{"compound": "Mo2C", "space_group": "Pbcn, no. 60", "system": "vacancy-assisted Zn migration, on Mo's site, paired with a vacancy of Mo, axes a < c < b", "method": "optB86b-vdW on r2SCAN geometries", "remark": "not checked against measurements; activation energies built on it missed their lab check", "diffusion barrier along [001] [eV]": 2.74, "upper bound on the migration barrier for three-dimensional diffusion [eV]": 2.83, "highest transition-state energy among the impurity hops, referenced to the ground-state impurity–vacancy complex [eV]": 2.65}
{"compound": "pristine Ta(110)", "system": "surface Ta atom (bonded to 10 Ta, and to 2 C and 2 O of the adsorbate; level with the adsorbate-free surface's top heavy atom; one of 2 alike) beside intact adsorbed Mo(CO)6, coverage 0.81 per nm²", "method": "r2SCAN+rVV10", "shortest Ta-Ta bond distance [Å]": 2.82, "Ta-Ta bond length (max) [Å]": 3.29, "tantalum–carbon bond distance to the adsorbate [Å]": 2.20, "tantalum–oxygen bond distance to the adsorbate [Å]": 2.28}
{"compound": "clean Si(111)-2×2 with adatoms", "system": "reaction Si4H10(g) → Si2H5* + Si2H5* (dissociative adsorption; Si2H5 goes to the Si rest atom and Si2H5 to the Si adatom) at an adatom and the nearest rest atom (bare Si and bare Si), 1.54 nm² cell", "method": "HSE06-D3(BJ)//r2SCAN+rVV10", "remark": "r2SCAN+rVV10 missed its lab check on barriers", "activation energy from the adsorbed state [eV]": 0.32, "apparent activation energy (TS relative to the separated reactants) [eV]": -0.50, "reverse barrier [eV]": 2.30, "overall barrier height, largest energy difference between any state and a later, higher one [eV]": 0.32}
{"compound": "the aqueous equilibrium [Zr(OH)4(H2O)2] + C6H15NO3 ⇌ [Zr(C6H12NO3)(OH)(H2O)] + 4 H2O", "system": "ligand, in any protonation state: triethanolamine", "method": "DLPNO-CCSD(T)/CBS//B3LYP-D4 plus ωB97M-V/SMD solvation with no outer waters", "remark": "not checked against measurements, and ωB97M-V/SMD's mean absolute error on binding constants is 9.3 log units", "base-10 logarithm of the equilibrium constant at 25 °C": 9.6}
{"compound": "reaction H2* + Cl* → HCl* + H* on Ru/Si-terminated CsCl-type RuSi(110) precovered with 8.2 Cl per nm²", "system": "0.97 nm² cell", "method": "rev-vdW-DF2", "remark": "this method missed its lab check on clean surfaces' barriers; the surface itself rearranges; the layer rearranges into a lower form than its reference; the layer has a lower arrangement that the search missed; the layer rearranges into a higher form than its reference, and a lower one may exist; the search may have missed a lower arrangement of the layer", "reverse barrier height, E_b,rev, from products at infinite separation on the surface [eV]": 0.87}
{"compound": "a-In-Ga-O (cation ratio In:Ga = 3:1)", "system": "In atom (neighbours O at 2.05, 2.15, 2.21, 2.25 and 2.32 Å; H at 1.94 Å; nearest metal In at 3.01 Å; 1.94 Å from the defect) at an O vacancy holding one H (charge +1; as H on metal; the missing O was bonded to 4 In; nearest metals In at 2.2 Å, In at 2.4 Å, In at 2.6 Å, In at 2.7 Å and Ga at 2.9 Å)", "method": "DFT (r2SCAN)", "remark": "such values missed their lab check, which had only other elements; a learned potential made the glass", "quadrupole coupling constant C_Q of ¹¹⁵In [MHz]": -224, "EFG asymmetry parameter η": 0.49}
{"compound": "scission of surface-bound CCHCHCCO into surface-bound CCHCHC and CO on Pt(111)", "method": "harmonic transition-state theory on optB88-vdW//rev-vdW-DF2", "remark": "the same calculation in rev-vdW-DF2 missed its lab check on barriers", "log10 k_f(200 °C) in s⁻¹": 3.4, "log10 k_f(300 °C) in s⁻¹": 5.1, "log10 k_f(400 °C) in s⁻¹": 6.3, "lg(k_rev/s⁻¹) at 300 °C, site-normalised, unit coverages": -0.1}
{"compound": "low-cristobalite SiO2(101) (single-silanol coverage: 4.9 nm⁻²)", "system": "band of the Hf-O stretch of OH bonded to Hf (one mode per cell) at the reacting site before the step Hf-O-H* + Hf(NMe2)4 → Hf-O-Hf(NMe2)3* + HNMe2 (earlier: HfCl4 binds at O-H and loses Cl as HCl, then H2O replaces the grafted group's Cl with OH, releasing HCl (three times)), 1.6 nm² cell", "method": "DFT-PBEsol", "remark": "not checked against measurements; less sure, as it couples to atoms that were held; rough, from few k-points", "total in-plane IR intensity per cell (both components added) [km/mol]": 180}
{"compound": "HfZrO4", "space_group": "Pc", "system": "N on O's site next to Si on Hf's site, polar orthorhombic phase, Hf and Zr in alternate (001) planes, charge +2, at a 4-fold site of O, C1 symmetry, local vibrational mode: the highest of 4, mainly a stretch of O-N", "method": "PBEsol at r2SCAN's lattice", "remark": "its lab check passed, but had no case like this", "vibrational frequency in the harmonic approximation [1/cm]": 1077}
{"compound": "reaction Rh(EtCp)(chd)* → Rh(EtCp)* + chd* on Rh(211) precovered with 7.9 NH per nm²", "system": "1.78 nm² cell, chd: 1,3-cyclohexadiene", "method": "RPBE//rev-vdW-DF2", "remark": "the reactant is unbound in this method, so this means little", "energy barrier for the surface reaction from the adsorbed initial state [eV]": 2.76}
{"compound": "a-In-Zn-O (cation ratio In:Zn = 1:3)", "system": "Zn atom (bonded to 4 O; 3.27 Å from the defect) at an O vacancy with one H 4.1 Å away (charge -1; as H on metal; the missing O was bonded to 1 In and 3 Zn; the metals nearest to the vacant site are In at 1.4 Å, Zn at 1.8 Å, Zn at 2.1 Å, Zn at 2.7 Å and Zn at 3.3 Å)", "method": "HSE06 on r2SCAN geometries", "remark": "such values missed their lab check; a learned potential made the glass; it may ionize in a larger cell; metals trap two of the electrons, and in HSE06 such forms are almost never as stable as charge +1", "QCC C_Q for Zn-67 [MHz]": 20.1}
{"compound": "amorphous indium gallium zinc oxide with an atomic ratio of In:Ga:Zn = 1:3:2", "system": "O atom (neighbours Ga at 1.83 Å (which has 4 O), Ga at 1.88 Å (3 O), Zn at 2.00 Å (4 O); 3.03 Å from the defect) at an O vacancy holding one H (charge 0; as H on metal; the missing O was bonded to 1 In and 2 Ga; nearest metals Ga at 1.7 Å, In at 2.2 Å, Ga at 2.8 Å, Ga at 2.8 Å and Ga at 3.3 Å)", "method": "DFT (r2SCAN)", "remark": "a learned potential made the glass; this form is never the stable one in HSE06", "atomic s spin population ρ_s in the PAW sphere [electrons]": 0.008, "on-site p spin magnetisation within the PAW radius [electrons]": 0.057}
{"compound": "amorphous-phase TiO2", "system": "one N2 molecule, at one cell's lowest site, centred 2.51 Å from the nearest atom of the undisturbed glass, closest contact N to O 2.66 Å, at rest", "method": "r2SCAN+rVV10", "remark": "a learned potential made the glass", "highest harmonic frequency of the guest (host atoms fixed) [1/cm]": 2480, "2nd largest harmonic wavenumber of the guest species with the host immobilized [1/cm]": 220, "3rd highest harmonic vibrational wavenumber of the guest in the rigid glass [1/cm]": 200, "4th largest harmonic wavenumber of the guest species with the host immobilized [1/cm]": 200, "5th largest harmonic wavenumber of the guest species with the host immobilized [1/cm]": 170, "6th largest harmonic wavenumber of the guest species with the host immobilized [1/cm]": 70}
{"compound": "Si-O bond-breaking step in wet etching of low-k SiCOH (modeled by the Si(CH3)(OH)2-OSiH3 cluster) by H3PO4 in water", "system": "4 further explicit waters, etchant at 1 mol/L, associative path", "method": "r2SCAN-D4/SMD//B3LYP-D4", "remark": "this method missed its lab check", "ΔG of the reactant complex vs. separated reactants (25 °C) [kJ mol⁻¹]": 10.6, "activation free energy from the separated reactants to the first transition state (Si–O bond formation) at 25 °C [kJ mol⁻¹]": 67.2, "G_rel of the intermediate (adduct, 25 °C, separated reactants as reference) [kJ mol⁻¹]": 62.3, "relative Gibbs energy of TS2 (Si-O cleavage and H transfer, 25 °C, separated reactants = 0) [kJ mol⁻¹]": 67.2, "ΔG(separated reactants → product complex) at 25 °C [kJ mol⁻¹]": 16.2}
{"compound": "gaseous Hf(NHMe)(NMe2)3⁻", "system": "doublet, anion of: tris(dimethylamido)(methylamido)hafnium", "method": "ωB97X-D3(BJ)", "remark": "the ion is at best metastable", "zero-point energy [eV]": 8.069}
{"compound": "Al2O3 on 4H-SiC(0001)", "system": "Al atom (bonded to 3 O at 1.83 to 1.84 Å and 1 Al at 2.74 Å; 1.6 Å from the defect's centre; 4.3 Å into the amorphous Al2O3 from the interface at the Si face (0001) of 4H-SiC) at an O vacancy (charge 0; 2.9 Å into the amorphous Al2O3 from the interface at the Si face (0001) of 4H-SiC) in a stack", "method": "HSE06 ΔSCF", "remark": "atoms' shifts narrowly missed their lab check; one small model of the interface; the frozen core made Al's shifts 12% off in test molecules", "E_B − ⟨E_B⟩ for Al 2p (average taken inside the amorphous Al2O3 without the defect) [eV]": -1.11}
{"compound": "monoclinic P21/c Hf0.5Zr0.5O2 co-doped with Ga (6.25%) and P (6.25%) on the cation sublattice", "system": "stress-free, one quasi-random Hf14Zr14Ga2P2O64 cell", "method": "DFT (LDA)", "remark": "not checked against measurements", "minimum pseudocubic lattice parameter [Å]": 5.065, "length of the middle pseudocubic axis [Å]": 5.095, "longest pseudocubic lattice parameter [Å]": 5.281}
{"compound": "GaF3(01-12) with one added GaF3 unit", "system": "ligand transfer F* + Hhfac → hfac* + HF, which hands hfac to the added Ga atom (originally bonded to 6 F), 2.01 nm² cell", "method": "rev-vdW-DF2//r2SCAN+rVV10", "remark": "not checked against measurements", "energy of the most stable bound configuration located relative to reactants at infinite separation [eV]": -1.58}
{"compound": "H3O⁺-driven hydrolytic Si–O bond breaking in aqueous solution for Si(CH2OH)(OH)2–OSiH3, a cluster model of a low-k film or silane monolayer", "system": "3 further explicit waters, etchant at 1 mol/L, associative path", "method": "ωB97M-V/C-PCM//B3LYP-D4", "remark": "this method missed its lab check; probably too high, as the hydronium must stay beside the bond", "Gibbs free energy barrier at 25 °C (largest rise from the reactants or any preceding minimum) [kJ mol⁻¹]": 75.3, "log₁₀(k_TST/s⁻¹) per bond (25 °C, [etchant] = 1 M)": -0.4}
{"compound": "fluorine-passivated wurtzite ZnO(10-10) with 11.9 fluorine atoms per nm²", "system": "ligand transfer F* + AlF(CH3)2 → CH3* + AlF2(CH3), which hands CH3 to a top Zn atom (originally bonded to 4 F and 1 O), 1.34 nm² cell", "method": "rev-vdW-DF2//r2SCAN+rVV10", "remark": "not checked against measurements; the surface is metastable, as it has a lower form", "adsorption energy before reaction (negative if bound) [eV]": -1.44, "net reaction energy including product desorption, relative to the separated reactants [eV]": -0.50, "E(adsorbed products) − E(separated reactants) [eV]": -1.90, "reaction energy of the product desorption step [eV]": 1.40, "overall reaction energy for the lowest-energy surface structure found, separated reactants to separated products [eV]": -0.69}
{"compound": "gaseous InFI", "system": "name: fluoroiodoindium", "method": "binary-encounter-Bethe (BEB) theory on G0W0 levels//ωB97X-D3(BJ)", "remark": "not checked against measurements", "electron collisional ionisation rate coefficient in a Maxwellian plasma with kT_e = 2 eV [m³/s]": 4.6e-16, "electron collisional ionisation rate coefficient in a Maxwellian plasma with kT_e = 3 eV [m³/s]": 3.3e-15, "electron collisional ionisation rate coefficient in a Maxwellian plasma with kT_e = 5 eV [m³/s]": 1.9e-14, "electron collisional ionisation rate coefficient in a Maxwellian plasma with kT_e = 10 eV [m³/s]": 8.5e-14}
{"compound": "Nb3Al", "space_group": "Pm-3n, no. 223", "system": "unsupported Ø 0.83 nm nanowire with [100] axial orientation, made, 16 atoms per repeat, as Al4Nb12, 300 K, current along the wire", "method": "RPBE on rescaled r2SCAN geometries", "remark": "not checked against measurements; very sensitive to the Fermi level", "ballistic conductance [G₀]": 2.05, "ballistic conductance per unit cross-sectional area [×10¹⁵ S/m²]": 0.290, "specific ballistic conductance (G/A) divided by its bulk value": 0.301, "bulk-normalized conductivity (CRTA, same τ as bulk)": 0.216, "ballistic conductance fraction max(G↑, G↓)/(G↑ + G↓) [%]": 53}
{"compound": "diamond-cubic Ge", "space_group": "Fd-3m", "system": "C on Ge's site next to S on Ge's site, net spin 1 μB at charge +1 and 0 μB at charge 0", "method": "HISS", "generalised configuration coordinate offset ΔQ between the +1 and 0 charge states [amu^½ Å]": 1.55, "maximum atomic displacement between charge states +1 and 0 [Å]": 0.07}
{"compound": "pristine Cu(111)", "system": "adsorbed product of the step W(CO)6 → W(CO)5* + CO*, coverage 1.14 per nm²", "method": "r2SCAN on r2SCAN+rVV10 geometries", "remark": "the product may have lower forms", "Φ (with adsorbate) [eV]": 5.29}
{"compound": "intermediate of the gas-phase ligand exchange V(N(CH3)2)4 + AlH3 → VH(N(CH3)2)3 + AlH2(N(CH3)2)", "system": "doublet, with both the old and the new bonds", "method": "r2SCAN-D4//ωB97X-D3(BJ)", "remark": "not checked against measurements", "ΔH_298 with respect to the isolated reactants [kJ mol⁻¹]": -144.6}
{"compound": "bare Ir(111) surface", "system": "gain peak (mostly the C-O stretch of CO bonded to Co and Ir) in the infrared difference spectrum (after less before, reacting groups only, field normal to the surface, 20 cm-1 line width) of the step CoCp(CO)2 → Co(C5H5)(CO)* + CO*, 1.0 nm² cell", "method": "r2SCAN+rVV10", "remark": "such values missed their lab check in r2SCAN+rVV10; the product may have lower forms", "vibrational frequency in the harmonic approximation [1/cm]": 1837}
{"compound": "a-In-Ga-O (cation ratio In:Ga = 1:5)", "system": "Ga atom (neighbours O at 1.82, 1.86, 1.87 and 1.94 Å; nearest metal Ga at 2.99 Å; 4.05 Å from the defect) at an O vacancy holding one H (charge 0; as H on metal; the missing O was bonded to 3 Ga; nearest metals Ga at 2.1 Å, Ga at 2.3 Å, Ga at 2.5 Å, Ga at 3.2 Å and In at 3.4 Å)", "method": "DFT (r2SCAN)", "remark": "not checked against measurements; a learned potential made the glass; this method's Ga and In couplings were 30 to 70% too small in two measured radicals; the isotropic part lacks core polarization; this form is never the stable one in HSE06", "isotropic hyperfine coupling a_iso of gallium-69 [MHz]": 245, "principal ⁶⁹Ga hyperfine coupling constant of smallest magnitude [MHz]": 226, "⁶⁹Ga hyperfine coupling A_yy (intermediate-magnitude principal value) [MHz]": 230, "⁶⁹Ga HFC tensor principal value of greatest magnitude [MHz]": 278}
{"compound": "α-Al2O3", "space_group": "R-3c, no. 167", "system": "Ru_i, charge -1, spin 1/2, about C1 symmetry, nucleus: Al with 6 O at 1.86 to 2.05 Å, 2.88 Å from the atom with the most spin", "method": "PBEsol on HSE06 geometries", "remark": "this charge is never the stable one; the isotropic part lacks core polarization", "a_iso(²⁷Al) [MHz]": -5.69, "²⁷Al dipolar hyperfine coupling b (A_∥ = a_iso + 2b) [MHz]": 1.39}
{"compound": "cubic Y2O3", "space_group": "Ia-3", "system": "Cu on Y's site, on the Y site with 6 O neighbours at a mean 2.28 Å, net spin 2 μB at charge 0 and 1 μB at charge -1, in a metastable form at charge -1", "method": "r2SCAN + one-dimensional multiphonon theory with HSE06 coupling", "remark": "the host also self-traps holes; from an extrapolated curve; other routes probably dominate; such values missed their lab check badly, and real capture can be far faster", "σ_p (direct multiphonon, 300 K, q = -1) [cm²]": 3.3e-15}
{"compound": "O vacancy with 2 N in place of 2 O beside it near the interface of monoclinic HfO2(001) on amorphous SiO2", "system": "0.7 Å into the monoclinic HfO2 from interface 1", "method": "hybrid DFT (HSE06)", "remark": "one site in one model; the defect moves or rebonds away from this site", "net spin polarization N↑ − N↓ in charge state -2 [Bohr magnetons]": 0.00}
{"compound": "WSi2", "space_group": "I4/mmm", "system": "P trapped at a vacancy of Si, P next to 5 W and 9 Si, including the vacancy's formation, P taken from PH3 with release of H2, removed Si referred to the pure element", "method": "RPBE on rescaled r2SCAN geometries", "remark": "not checked against measurements; vacancy energies converge slowly with the cell's size in this crystal", "solution energy E_sol excluding zero-point energy [eV]": 0.62, "impurity solution energy after r2SCAN zero-point correction [eV]": 0.45}
{"compound": "amorphous In-Ga-Zn oxide (In:Ga:Zn = 4:1:1)", "system": "O atom (bonded to 2 In and 1 Ga at 1.84 to 2.06 Å), defect-free, quenched sample 6", "method": "DFT (r2SCAN)", "remark": "such values missed their lab check; a learned potential made the glass", "C_Q(¹⁷O) [MHz]": 5.28, "EFG asymmetry parameter η": 0.25}